First-principles data

mBEEF run on LiAlSnPbO6 (space group R3, no. 146) finished: V/N = 11.3 Å^3/atom
HISS run on Ta5WMn4 (space group P4/mmm, no. 123), at a pressure of 12 GPa finished: V/N = 14.1 Å^3/atom
r2SCAN run on Nb2Mo5 (space group I4/mmm, no. 139), +0.8% axial strain in the [110] direction finished: V/N = 16.3 Å^3/atom
HSE06 run on Au8Ag (space group I4/mmm, no. 139) finished: V/N = 17.7 Å^3/atom